orthorhombic Co5GaNi2 [Amm2, No. 38] by r2SCAN => mean atomic volume 11.0 Å³ per atom
tetragonal BaCa2PdY [P4/mmm, No. 123] by r2SCAN => electric field gradient Vzz at Ba 2.69 ×10²¹ V/m², EFG asymmetry parameter η at the Ba site 0.00, magnitude of e²qQ/h at the Ba site 15.4 MHz, highest NQR transition frequency for Ba 7.69 MHz, electric field gradient Vzz at Ca -5.24 ×10²¹ V/m², EFG asymmetry parameter η at the Ca site 0.10
trigonal Ag2Mg6Pd [P-3m1, No. 164] by r2SCAN => mean atomic volume 18.7 Å³ per atom
rhombohedral As6Ca8Sr [R-3, No. 148] by r²SCAN+rVV10 => mean atomic volume 28.8 Å³ per atom